Simulation summary

When Al[iPrNC(CH3)NiPr]I2 on the (110) face of CoAl exposing both Al and Co atoms (iPr-amd: N,N'-diisopropylacetamidinate) is calculated with RPBE//rev-vdW-DF2 (remark: the same calculation in rev-vdW-DF2 missed its lab check on binding energies; an adsorbate has partly split), the Gibbs adsorption energy within the harmonic approximation at 200 °C and 10 Pa is 0.05 eV, the Gibbs adsorption energy within the harmonic approximation at 300 °C and 10 Pa is 0.36 eV and the Gibbs adsorption energy within the harmonic approximation at 400 °C and 10 Pa is 0.67 eV.
We ran PBE0-D3(BJ)//ωB97X-D3(BJ) on the gas-phase ion-pair formation e⁻ + GeH2(thf) → GeH2⁻ + THF⁺ + e⁻ (thf: tetrahydrofuran) (remark: not checked against measurements) and found that its 0 K thermochemical threshold energy is 8.67 eV.
We ran RPBE-D3//r2SCAN+rVV10 on ZrCl$_4$ adsorbed on OH-terminated amorphous Al$_2$O$_3$ (7.2 OH nm⁻²) (molecularly adsorbed at 0.90 per nm²) (remark: not checked against measurements; one small patch, and a learned potential made the glass; the surface is metastable, as it has a lower form; a bond of the surface opens) and found that its E$_{ads}$ (negative for stable adsorption) is -1.92 eV.
When an O atom (bonded to 1 In and 2 Ga; 2.58 Å from the defect) at an O vacancy (charge 0; the missing O was bonded to 2 In and 1 Ga; nearest metals In at 2.2 Å, In at 2.3 Å, Ga at 2.9 Å, In at 3.0 Å and Zn at 3.4 Å) in a-InGaZnO (In:Ga:Zn = 2:3:1) is calculated with HSE06 on r2SCAN geometries (remark: such values missed their lab check; a learned potential made the glass; it may ionize in a larger cell), the nuclear quadrupole coupling constant C_Q of ¹⁷O is 5.88 MHz.
We ran HSE06-D3(BJ)//r2SCAN+rVV10 on the etch step F2(g) → F (on 1 O and 1 Zr) + F (on 1 Zr) (F2 breaking its F-F bond) on bare monoclinic ZrO2(-111) (1.33 nm² cell) and found that its theoretical band gap of the thin slab before the reaction step, including surface states is 5.25 eV, its vacuum-aligned HOMO level of the starting slab is -7.57 eV, its energy of the lowest unoccupied state of the initial slab, referenced to vacuum is -2.32 eV and its theoretical thin-slab band gap including surface states with the products adsorbed is 4.28 eV.
We ran LAK on r2SCAN geometries on an O atom (bonded to 4 In; to 3 In without the defect; 3.32 Å from the defect) at interstitial H (charge +1; as a hydroxyl; nearest metals In at 2.5 Å, In at 2.6 Å, In at 2.7 Å, In at 2.7 Å and In at 2.7 Å) in In$_2$O$_3$ with an amorphous structure (remark: such values missed their lab check; a learned potential made the glass; the sign means little, as η is near 1) and found that its nuclear quadrupole coupling constant C_Q of ¹⁷O is 3.06 MHz.
When the V$_{\mathrm{Si}}$ defect in low quartz (silica) (charge -4, atom: Si with 4 O at 1.54 to 1.67 Å, 3.0 Å from the defect) is calculated with r2SCAN ΔSCF (remark: such values missed their lab check; the frozen core may make Si's shifts 10 to 20% too large), the ΔE$_B$(Si 2p) due to final-state effects (vs. the pristine host) is -0.07 eV.
We ran transition-state theory with Eckart tunneling on ωB97M-V//ωB97X-D3(BJ) on the gas-phase protolysis Ir(acac)(CO)2 + HN(CH3)2 → Ir(N(CH3)2)(CO)2 + Hacac (Hacac: acetylacetone (enol), acac: acetylacetonate) (remark: this method missed its lab check on rates; a lower saddle may exist) and found that its log10 of the fraction of collisions leading to reaction at 100 °C (high-pressure limit) is -19.0, its log10 of the fraction of collisions leading to reaction at 200 °C (high-pressure limit) is -16.1, its log10 of the fraction of collisions leading to reaction at 300 °C (high-pressure limit) is -14.3 and its log10 of the fraction of collisions leading to reaction at 400 °C (high-pressure limit) is -12.9.
When Zr in place of Ga at the 180° domain wall on (21-30) in wurtzite GaN (an IDB* with a kink every 2½ cells, whose step moves those kinks, charge +1, one defect per 87 Å² of wall) is calculated with r2SCAN+rVV10 (remark: not checked against measurements), the energy barrier for moving the defect-free domain wall over the same wall area is 1.138 eV.
When the reaction Mo(NH2)Cp2* → MoCp2* + NH2* on Mo/N-terminated β-Mo2N(001) is calculated with harmonic transition-state theory on RPBE//rev-vdW-DF2, the log10 of the rate constant of the forward reaction in s⁻¹ at 200 °C is 7.9, the log10 of the rate constant of the forward reaction in s⁻¹ at 300 °C is 8.8, the log10 of the rate constant of the forward reaction in s⁻¹ at 400 °C is 9.5 and the common logarithm of the rate constant of the back reaction in s⁻¹ per site, at 300 °C and unit coverages is 5.7.
When O-vacancy defect in an a-In-Ga-O film composition of In:Ga = 1:1 (atomic) (model 1 (180 atoms/cell)) is calculated with HISS (remark: a learned potential made the glass; not checked against measurements; the highest saddle's energy is only estimated), the effective long-range hopping barrier with the deepest site as energy zero, charge +2 is 1.83 eV.
When the gas-phase reaction BiMe2(SH) → BiMe2 + SH is calculated with a collision-limit estimate on CCSD(T)//PBE0-D3(BJ) (remark: not checked against measurements), the upper-limit estimate of log10(k$_∞$ / s⁻¹) at T = 200 °C is -9.6, the upper-limit estimate of log10(k$_∞$ / s⁻¹) at T = 300 °C is -4.9 and the upper-limit estimate of log10(k$_∞$ / s⁻¹) at T = 400 °C is -1.6.
We ran HSE06-D3(BJ) on r2SCAN+rVV10 geometries on Kr/graphene (one Kr atom, pristine free-standing sheet) (remark: r2SCAN+rVV10 missed its lab check on the few such cases measured; bonds of the sheet break open; partly strain, at r2SCAN+rVV10's lattice constant) and found that its permeation transition-state energy relative to the gas phase is 20.18 eV and its penetration barrier relative to the physisorption minimum is 20.32 eV.
When PF2O adsorbed on Rh(211) is calculated with rev-vdW-DF2, the net atoms-in-molecules (AIM) charge of the adsorbate is -0.42 e, the ΔWF on adsorption, 1.07 nm² per adsorbate is 0.29 eV and the maximum harmonic vibrational wavenumber of the adsorbate is 812 1/cm.
When monoclinic (P21/c) HfO2 with Ba on 6.25% of the cation sites and compensating vacancies on 3.12% of the O sites (clamped to the polar phase's (001) plane at 0% biaxial strain, in its own lowest orientation, one quasi-random Hf30Ba2O62 cell) is calculated with r2SCAN (remark: not checked against measurements), the min(a$_{pc}$, b$_{pc}$, c$_{pc}$) is 5.030 angstrom, the intermediate-length cell edge in the pseudocubic setting is 5.295 angstrom and the maximum pseudocubic lattice parameter is 5.360 angstrom.
When the reaction CH3CH2CH2* → CH3CH2CH* + H* on Ir(211) is calculated with RPBE//rev-vdW-DF2 (remark: not checked against measurements), the reaction energy with each species adsorbed separately is -0.50 eV.